Computed values

rev-vdW-DF2 run on clean Co(0001), ordered monolayer of the carboxylic acid C7H5F9O2 (R-COOH → RCOO* + ½ H2, R = 1H,1H,2H,2H-perfluorohexyl), 2.72 molecules/nm², 1 per cell (remark: not checked against measurements; uncertain by about 0.2 μB) finished: ΔM_spin of the FM slab upon adsorption = -0.1 μB per molecule
RPBE run on 4-atom Re cluster on the Cu(100) surface, lowest-energy structure found, unreacted with the surface (remark: the same calculation in r2SCAN+rVV10 missed its lab check) finished: E_b = [n E_adatom/slab − E_cluster/slab − (n − 1) E_slab]/n = 2.28 eV, adatom detachment energy (one atom, final state an isolated adatom) = 4.24 eV, excess energy per atom relative to the bulk metal = 2.08 eV, per-atom atomisation energy of the adsorbed cluster into gas-phase atoms, leaving the clean slab = 4.96 eV, binding energy relative to separate adsorbed clusters of 2 and 2 atoms (positive if bound) = 3.73 eV
DFT-PBEsol run on amorphous SiO2 with 4.1 OH/nm², band of the Si-O stretch of O bonded to Hf and Si (mixed with the C-C stretch of CH3 bonded to C; the higher in wavenumber of 2 such; 2 modes per cell) at the reacting site after the step O-H* + (O)2Hf(NEtMe)2* → (O)3Hf(NEtMe)* + HNEtMe (earlier: Hf(NEtMe)4 binds at O-H and loses NEtMe as HNEtMe, then the grafted group loses NEtMe as HNEtMe to another O-H), computational cell 1.5 nm² in area (remark: not checked against measurements; one small patch, and a learned potential made the glass; the product may have lower forms) finished: per-cell infrared absorption intensity for light polarized normal to the surface = 250 km/mol
DFT (r2SCAN) run on hydrogen interstitial near the interface between orthorhombic Hf0.5Zr0.5O2(100) and amorphous SiO2, within amorphous SiO2, 6.4 Å off interface 1, attached to 1 O in charge state q = +1, to 1 Si in charge state q = -1 (remark: one site in one model; the H stays a proton, with its electrons on the stack's own atoms; its depth differs with its charge; the same calculation in HSE06 missed its lab check) finished: effective correlation energy U for defect charge q = 0 = -0.83 eV
hybrid DFT (HSE06) run on wurtzite AlN (P63mc), Li on Al's site next to Sc on Al's site, charge +1, spin 3/2, about Cs symmetry, nucleus: Al with 4 N at 1.87 to 1.89 Å, 3.81 Å from the atom with the most spin, mean of 2 alike (remark: the isotropic part lacks core polarization) finished: a_iso(²⁷Al) = -8.66 MHz, ²⁷Al anisotropic hyperfine constant b (A∥ = a + 2b) = 0.37 MHz
hybrid DFT (HSE06) run on alpha-Al2O3 (R-3c, no. 167), Ni interstitial defect, total magnetization (μB): 1 for q = +1, 0 for q = 0 (remark: one vibration describes it poorly; such values missed their lab check) finished: mean number of phonons emitted (Huang–Rhys factor) on relaxing in charge state +1 from the charge 0 geometry = 77, accepting-mode phonon energy ħΩ for charge state +1, along the +1/0 configuration coordinate = 26 meV, mean number of phonons emitted (Huang–Rhys factor) on relaxing in charge state 0 from the charge +1 geometry = 60, accepting-mode phonon energy ħΩ for charge state 0, along the +1/0 configuration coordinate = 29 meV, emission FWHM at 0 K for hole capture in charge state 0 = 0.58 eV
binary-encounter-Bethe (BEB) theory on G0W0 levels//ωB97X-D3(BJ) run on gaseous RhMeF, name: fluoro(methyl)rhodium (remark: not checked against measurements) finished: σ_ion (total, electron impact, 70 eV) = 11.2 Å², σ_ion (total, electron impact, 100 eV) = 11.1 Å², σ_ion (total, electron impact, 200 eV) = 9.28 Å², σ_ion (total, electron impact, 500 eV) = 5.71 Å², σ_ion (total, electron impact, 1000 eV) = 3.53 Å²
rev-vdW-DF2 run on CH2CF2 on Ir(100) (remark: this method missed its lab check on binding energies) finished: adsorption free energy in the harmonic approximation at 200 °C and 10 Pa = -0.37 eV, adsorption free energy in the harmonic approximation at 300 °C and 10 Pa = -0.11 eV, adsorption free energy in the harmonic approximation at 400 °C and 10 Pa = 0.15 eV